Calculated properties

[r2SCAN on HSE06 geometries] monoclinic HfO2, Sc atom occupying a Hf lattice site neighboring a F atom occupying an O lattice site, charge -1, spin 1/2, on the O site with 3 Hf at a mean 2.08 Å, about C1 symmetry, nucleus: Sc with 6 O at 2.05 to 2.31 Å and 1 F at 2.19 Å, part of the defect, 4.21 Å from the atom with the most spin (remark: transition-metal guests' couplings missed their lab check): isotropic ⁴⁵Sc hyperfine coupling a = -0.26 MHz, axial ⁴⁵Sc hyperfine coupling b (A∥ = a + 2b) = -0.13 MHz